Calculated properties

LDA gives InGa₆As₆Sb (R3m) (at p = 4 GPa) a volume of 22.3 Å³/atom.

rev-vdW-DF2 gives ZnGa2S4 (P-3m1) (at 4 GPa) a volume of 18.9 Å³/atom.